Task: estimate the r2SCAN result for an O atom (bonded to 1 In and 2 Ga; 3.92 Å from the defect) at interstitial H (charge +1; as a hydroxyl; nearest metals Ga at 2.4 Å, Ga at 2.5 Å, Zn at 2.9 Å, Zn at 3.1 Å and Ga at 3.2 Å) in reduced-density amorphous InGaZnO4 (ρ = 5.24 g cm⁻³) (remark: not checked against measurements; a learned potential made the glass; without the cell's charged background, about 0.2 eV higher per unit of positive charge; with the core hole its sign may differ).
Answer: initial-state contribution to the O 1s binding energy shift from the average over O atoms in the defect-free film 0.12 eV and initial-state chemical shift of the O 1s XPS binding energy from the same atom's defect-free value 0.17 eV